Computed values

compound, space group, case, method, remark, result
AgCo, "Fdd2, orthorhombic", -, PBE, -, density of states within about 0.4 eV of the Fermi level 1.064 states/eV per atom; spin polarisation near the Fermi level -69.66 %; largest spin moment on one atom 1.757 μB; energy relative to the P-6m2 order -20.25 meV/atom
Fe3Ru3Gd2Si4, "P2/m, monoclinic", -, revPBE+U, -, density of states within about 0.4 eV of the Fermi level 0.802 states/eV per atom; spin polarisation near the Fermi level -36.63 %; largest spin moment on one atom 7.002 μB
SnZr2WSe8, P3m1, -, rev-vdW-DF2, -, density of states within about 0.4 eV of the Fermi level 0.277 states/eV per atom
Nb3CN2, "Pmmm, orthorhombic", -, PBEsol, -, density of states within about 0.4 eV of the Fermi level 0.458 states/eV per atom
CuIn2Al3O8, Cm, "+1.6% biaxial strain in the (001) plane, other dimensions held", PBE, doubtful, density of states within about 0.4 eV of the Fermi level 0.111 states/eV per atom; spin polarisation near the Fermi level -24.71 %
platinum dibismuthide, "Pa-3, cubic", same cell size and shape as PtSb2, r²SCAN, -, density of states within about 0.4 eV of the Fermi level 0.235 states/eV per atom
MgCr4Se8, R3m, -, r²SCAN, -, density of states within about 0.4 eV of the Fermi level 0.356 states/eV per atom; spin polarisation near the Fermi level 60.81 %; largest spin moment on one atom 3.101 μB
AlB5P6, Amm2, at 1 GPa, vdW-DF-C09, -, density of states within about 0.4 eV of the Fermi level 0.073 states/eV per atom
CrTiO4, "Pmn21, orthorhombic", "+2.25% shear, axes [010] and [001]", PBEsol, -, density of states within about 0.4 eV of the Fermi level 0.195 states/eV per atom; spin polarisation near the Fermi level 99.77 %; largest spin moment on one atom 1.634 μB; energy relative to the unstrained cell 0.634 meV/atom; shear stress 0.867 GPa
Zr2Hf4C3N3, "Cm, monoclinic", -1.2% biaxial strain parallel to (010), RPBE, -, density of states within about 0.4 eV of the Fermi level 0.227 states/eV per atom
W3VO8, C2/m, -, SCAN, -, density of states within about 0.4 eV of the Fermi level 0.420 states/eV per atom
ordered Ta0.25Nb0.75Se2, "P2/m, monoclinic", "+1.5% [100] uniaxial strain, lateral dimensions fixed", PBE, -, density of states within about 0.4 eV of the Fermi level 0.636 states/eV per atom
NiCo2RuSi8, "P4/mmm, tetragonal", -, SCAN, -, density of states within about 0.4 eV of the Fermi level 0.327 states/eV per atom
CrMoN2, P3m1, P3m1 order with 12% unlike pairs, PBEsol, doubtful, density of states within about 0.4 eV of the Fermi level 0.589 states/eV per atom
Ni3Mo2P, "P63/mmc, hexagonal", -1.5% biaxial strain parallel to (10-10), LDA, -, density of states within about 0.4 eV of the Fermi level 0.825 states/eV per atom
Mo2Zr3Si3, "P63/mcm, hexagonal", same cell size and shape as Zr3Ti2Si3, PBE, -, density of states within about 0.4 eV of the Fermi level 0.599 states/eV per atom
Mo3Cr3CN5, "P3m1, trigonal", -, AM05, -, density of states within about 0.4 eV of the Fermi level 0.710 states/eV per atom; spin polarisation near the Fermi level 36.24 %; largest spin moment on one atom 2.478 μB
MnPtAs, F-43m, no spin, PBE, doubtful, density of states within about 0.4 eV of the Fermi level 2.319 states/eV per atom
Nb7Co6, R-3m, +0.75% biaxial strain in the (0001) plane, LDA, -, density of states within about 0.4 eV of the Fermi level 1.129 states/eV per atom
aluminum, "R-3m, rhombohedral", -, r²SCAN, -, density of states within about 0.4 eV of the Fermi level 0.203 states/eV per atom
SnSi5C4Ge2, P3m1, -, PBE, -, density of states within about 0.4 eV of the Fermi level 0.157 states/eV per atom
Sr3Nb2S7, C2/m, at 2 GPa, PBEsol, doubtful, density of states within about 0.4 eV of the Fermi level 0.266 states/eV per atom
FeTa3S6, "P6322, hexagonal", -, r²SCAN, -, density of states within about 0.4 eV of the Fermi level 0.229 states/eV per atom; spin polarisation near the Fermi level 28.81 %; largest spin moment on one atom 0.952 μB
Co2Pt2SiGe, Pm, -, vdW-DF-cx, -, density of states within about 0.4 eV of the Fermi level 0.684 states/eV per atom; spin polarisation near the Fermi level -29.38 %; largest spin moment on one atom 0.764 μB